Simulation summary

Within HSE06, NbTaCu₆S₈ (P4̄m2) is found to have a computed band gap with spin-orbit coupling of 2.66 eV.
a wurtzite-stannite HgAg₂GeS₄(230) slab was studied in r2SCAN (remark: perhaps lowered by a distortion), where its surface energy equals 0.25 J/m2.
Fe₂TbB₂ (I4/mmm) was studied in r2SCAN, where its volume equals 12.0 Å³/atom.
Within r2SCAN+U (on a learned potential's structures, which DFT didn't relax again where its forces were small, with any size correction from that potential's own relaxations), Ti₅CaO₁₁ (Pnma) (remark: here with no correction for the supercell's size) is found to have a migration barrier for interstitial Cu along the easiest path of 0.76 eV.
Within HSE06, Lu2GeTe (R-3m) is found to have a computed band gap of 0.00 eV.
Within r2SCAN, against HSE06's band edges, an interstitial H atom (Hᵢ) in Cu₂GeO₃ (Cc) is found to have a defect's donor level, below the conduction-band bottom of 0.41 eV, a defect's deepest level, from the nearer band edge of 0.41 eV, a defect's acceptor level, above the valence-band top of 1.31 eV and a formation energy of interstitial H⁺ at the valence-band top of 0.22 eV.
NbTi₁₅Cu₈O₄₀ (P1) was studied in HSE06, where its computed band gap equals 1.38 eV.
Within RPBE, AuPt₂ (P3̄m1) is found to have an adsorption energy of H by RPBE of -0.44 eV.
Within r2SCAN, an interstitial O atom (Oᵢ) in Ni₃Co₄ (P6₃/m) is found to have a binding energy of one added O atom of 0.12 eV, a volume that one added O atom takes up of 10.3 Å³ and a change of the cell's net moment with one O atom added of 0.69 μB.
Within the study of doping limits (r2SCAN, against HSE06's band edges), BiScO3 (R3c) is found to have a n-type doping limit below the conduction-band bottom of 1.44 eV and a p-type doping limit above the valence-band top of 1.17 eV.
Within r2SCAN, a Cu₃IrLa₂(111) slab (Fmmm) is found to have an adsorption energy of F by r2SCAN of -2.479 eV.
Sn₅Sr₃Li₂ (Cmcm) was studied in r2SCAN, where its density equals 5.02 g/cm³, its energy above competing phases equals 19 meV/atom, its cohesive energy equals 3.11 eV/atom and its states at Fermi level equals 0.30 per eV per atom.
A15 Nb₃Te was studied in PBEsol, where its density equals 9.46 g/cm³, its energy above competing phases equals -5 meV/atom and its states at Fermi level equals 0.53 per eV per atom.
Within r2SCAN, V₁₆SnZr₇O₅₆ (R3̄) is found to have a net moment of 0.00 μB/atom.
Within HSE06, Sn₃BaO₄ (P6̄2c) is found to have a computed band gap of 2.52 eV.
Within r2SCAN, a Pt₂Hf₂Mg(111) slab (P4/mbm) is found to have a surface energy of 1.73 J/m2.
a BeZn₃Te₄(331) slab (P4̄3m) was studied in r2SCAN, where its surface energy equals 0.45 J/m2.
Within r2SCAN+rVV10, Ga2Se5 (C2) is found to have an energy of formation of -0.47 eV/atom.
Within r2SCAN, a PaSbO₅(132̄) slab (C2/c) is found to have a surface energy of 1.11 J/m2.
Within r2SCAN, ThTiSi3 (P63/mmc) is found to have a volume of 18.6 Å³/atom.
Within r2SCAN, Y8Sc24ON32 (P1) (no spin) is found to have a density of 4.74 g/cm³ and a cohesive energy of 6.45 eV/atom.
GaSr₄Sb (Pnma) was studied in r2SCAN+rVV10, where its energy of formation equals -0.72 eV/atom.
Within r2SCAN, La2Sn2O7 (Fd-3m) (face: (1 1 1)) is found to have a surface energy of the lowest termination of (111) of 1.30 J/m².
Within r2SCAN+rVV10, an In₄AgSr(112) slab (Cmcm) is found to have a surface energy of 0.74 J/m2.
NbTiP (Pnma) (no spin) was studied in r2SCAN+rVV10, where its volume equals 14.9 Å³/atom.
A dilute Pd dopant in V₂B₃ (Cmcm) was studied in r2SCAN, where its heat of solution of Pd on V's site equals 1.47 eV, its heat of solution of Pd on V's site at saturation equals 1.69 eV and its change of volume by one atom of Pd on V's site equals 3.3 Å³.
Ir₅Rh (Cmmm) was studied in r2SCAN, where its density equals 20.86 g/cm³, its energy above competing phases equals 1 meV/atom, its cohesive energy equals 6.86 eV/atom and its states at Fermi level equals 0.89 per eV per atom.
Within HSEsol, SnZn₁₆Si₁₆Sb₃₁ (C2) is found to have an energy of formation of -0.01 eV/atom.
a C14 Mg₂Y(112̄0) slab (P6₃/mmc) was studied in r2SCAN, where its work function equals 3.63 eV.
Within PBE0, InSc₁₅Mg₈O₃₂ (R3̄m) is found to have a computed band gap of 6.63 eV.
a SnIn₂PdBa(001) slab (I4mm) was studied in r2SCAN, where its adsorption energy of whole H2O in r2SCAN equals -0.57 eV.
Tl₃CdMg₄ (P4/mmm) was studied in r2SCAN, where its energy of formation equals -0.04 eV/atom.